Calculated properties

crystal	space group	case	functional	remark	result
HfN	Fm-3m	Ge on Hf's site at the coherent twin boundary through the cations on (111)	DFT (r2SCAN)	-	Bader charge on Ge at the site closest to the fault plane 0.38 e; nearest-neighbour distance of Ge at the site closest to the fault plane 2.136 Å; Bader charge of Ge far from the fault 1.10 e; nearest-neighbor distance of Ge far from the fault 2.283 Å; defect relaxation volume away from the fault, in the bulk-like region 2.3 Å3
NbB₂	P6/mmm, hexagonal	germanium substituting for boron (GeB)	DFT (r2SCAN)	-	Bader charge on Ge -0.62 e; magnetic moment on the Ge atom 0 μ_B; V_rel 11.7 Å3; shortest Ge-B interatomic distance 1.98 Å; shortest Ge-Nb interatomic distance 2.57 Å
tetragonal GeO₂	-	pair made of gallium substituting for germanium and an oxygen vacancy defect (GaGe–VO), charge -1, atom: Ge with 5 O at 1.91 to 1.95 Å, 1.8 Å from the defect	DFT (r2SCAN)	the vacancy's electrons may be shared out unevenly	ground-state Bader charge of Ge 1.97 e; Ge Bader charge variation ΔQ with respect to the perfect lattice -0.61 e
RuSi	Pm3̄m, cubic	germanium diffusion via vacancies, on the Ru sublattice, in a pair with one Ru vacancy	DFT (r2SCAN)	-	Q_Bader(Ge), lowest-energy state -0.07 e; magnetic moment of Ge in the lowest-energy state 0 μ_B; defect relaxation volume in the ground state 0.5 Å3; shortest Ge–Si interatomic distance in the most stable configuration 2.54 Å; shortest Ge–Ru interatomic distance in the most stable configuration 2.69 Å
Ge_i in amorphous W₄N	-	inserted into the largest voids, then relaxed, average over sites	DFT (r2SCAN)	a learned potential made the glass	QB(Ge) at the TS of the lowest-Ea hop -0.55 e; QTAIM atomic volume of Ge at the saddle point of the hop with the smallest migration barrier 14.7 Å3; μ(Ge) at the saddle point, lowest-barrier hop 0 μ_B; NN distance of Ge (saddle point, lowest-barrier hop) 2.35 Å
W₂C	P3̄1m, trigonal	germanium diffusion via vacancies, on the W sublattice, in a pair with one W vacancy	DFT (r2SCAN)	-	Q_Bader(Ge), lowest-energy state 0.33 e; magnetic moment of Ge in the lowest-energy state 0 μ_B; defect relaxation volume in the ground state -1.8 Å3; shortest Ge–C interatomic distance in the most stable configuration 1.99 Å; shortest Ge–W interatomic distance in the most stable configuration 2.50 Å
Ge_Ru in a-Ru₇₂B₂₈	-	averaged over sites	DFT (r2SCAN)	a learned potential made the glass	Bader charge of Ge 0.35 e; Ge Bader volume 12.1 Å3; magnetic moment on Ge 0 μ_B; nearest-neighbour distance from Ge 2.34 Å
bixbyite Y₂O₃	-	pair made of germanium substituting for yttrium and germanium substituting for yttrium (GeY–GeY), charge -2, on the Y site with 6 O at 2.25 to 2.33 Å and the Y site with 6 O at 2.28 Å, atom: Ge with 3 O at 1.91 to 2.03 Å, part of the defect	DFT (r2SCAN)	-	ground-state Bader charge of Ge 1.26 e
RuTi	Pm3̄m, cubic	germanium substituting for ruthenium (GeRu)	DFT (r2SCAN)	-	Bader charge on Ge -1.06 e; magnetic moment on the Ge atom 0 μ_B; V_rel 1.7 Å3; shortest Ge-Ti interatomic distance 2.70 Å; shortest Ge-Ru interatomic distance 3.04 Å
NbAl₃	I4/mmm, tetragonal	germanium diffusion via vacancies, on the Al sublattice, in a pair with one Al vacancy	DFT (r2SCAN)	-	Q_Bader(Ge), lowest-energy state -1.36 e; magnetic moment of Ge in the lowest-energy state 0 μ_B; defect relaxation volume in the ground state -4.1 Å3; shortest Ge–Al interatomic distance in the most stable configuration 2.68 Å; shortest Ge–Nb interatomic distance in the most stable configuration 2.81 Å
amorphous SiO2 with 4.1 OH per nm²	-	Ge atom (in GeI2; bonded to 2 I, and to 2 O of the surface) of the adsorbed product of the step O-H* + O-GeI3* → (O)2GeI2* + HI (earlier: GeI4 binds at O-H and loses I as HI), coverage 0.69 per nm²	r2SCAN on r2SCAN+rVV10 geometries	one small patch, and a learned potential made the glass; the surface is metastable, as it has a lower form; the product may have lower forms	ground-state Bader charge of Ge 1.70 e; atoms-in-molecules (AIM) charge on Ge with the core vacancy present and its charge counted 1.63 e; ΔN_Bader of the adsorbate (core-hole state minus ground state, overestimates charge transfer) 0.31
VN	P6̄m2, hexagonal	added Ge atom, in a N site, the original N pushed off it	DFT (r2SCAN)	-	Bader charge on Ge -0.16 e; magnetic moment on the Ge atom 0 μ_B; V_rel 22.1 Å3; shortest Ge-N interatomic distance 1.82 Å; shortest Ge-V interatomic distance 2.24 Å